Simulation summary

PbS<sub>3</sub>Sn [C2/m, #12] by GGA-PBEsol (remark: doubtful: the gap is so narrow that the bands may be inverted) -> electron effective mass 0.28 m_0
CsRbLi4I6 [C2/m] by HSE -> electron effective mass 0.32 m_0
In2Al3Sb4As [R3m] by r²SCAN (remark: doubtful: the gap is so narrow that the bands may be inverted) -> electron effective mass 0.06 m_0
Pb3HgSe2Te2 [P3m1] by r²SCAN -> electron effective mass 0.13 m_0
As2S2Te [R3m] by DFT-LDA -> electron effective mass 0.12 m_0
Mg<sub>4</sub>SSe<sub>2</sub>Te [Amm2, #38] by GGA-PBEsol -> electron effective mass 0.20 m_0
N<sub>4</sub>SiSnZn<sub>2</sub> [I-4, #82] by GGA-PBEsol -> electron effective mass 0.19 m_0
GaIn<sub>3</sub>LuN<sub>5</sub> [R3m, #160] by r²SCAN+rVV10 -> electron effective mass 0.10 m_0
F<sub>6</sub>Na<sub>2</sub>Zr [P-62m, #189] by GGA-PBEsol -> electron effective mass 1.80 m_0
BeCdS<sub>4</sub>Zn<sub>2</sub> [R3m, #160] by PBEsol+U -> electron effective mass 0.22 m_0
AuO<sub>4</sub>P [I-4, #82] by mBEEF -> electron effective mass 2.69 m_0
CdMgSSe [P3m1, #156], at 1.5 GPa by TASK -> electron effective mass 0.25 m_0
AlCa<sub>2</sub>O<sub>6</sub>Ta [Fm-3m, #225] by AM05 -> electron effective mass 0.73 m_0
NbRb<sub>2</sub>S<sub>6</sub>Ta [Imm2, #44] by SCAN+rVV10 -> electron effective mass 0.76 m_0
Ag<sub>2</sub>Br<sub>6</sub>Th [P-31m, #162] by HSE06+D3(BJ) -> electron effective mass 0.35 m_0
AlBiO<sub>6</sub>Sr<sub>2</sub> [I4/m, #87] by SCAN -> electron effective mass 0.37 m_0
Mg2Zn3S2Te3 [R3m] by r²SCAN+rVV10 -> electron effective mass 0.23 m_0
Cd<sub>2</sub>HgSe<sub>4</sub>Zn [Cm, #8] by SOGGA11 -> electron effective mass 0.13 m_0
CdHg<sub>2</sub>MgS<sub>4</sub> [Pm, #6] by HSEsol -> electron effective mass 0.15 m_0
Cd<sub>2</sub>Cl<sub>7</sub>Na<sub>3</sub> [I4/mmm, #139] by TASK -> electron effective mass 0.56 m_0
AlLuO<sub>8</sub>Ta<sub>2</sub> [P2/m, #10] by r²SCAN+rVV10 -> electron effective mass 0.94 m_0
BiCd<sub>3</sub>ClI<sub>2</sub> [Pm, #6] by EV93 -> electron effective mass 0.10 m_0
CaH<sub>6</sub>IrRb [F-43m, #216] by WC -> electron effective mass 0.68 m_0
O<sub>11</sub>Sc<sub>2</sub>Si<sub>4</sub> [P-1, #2] by rVV10 -> electron effective mass 1.04 m_0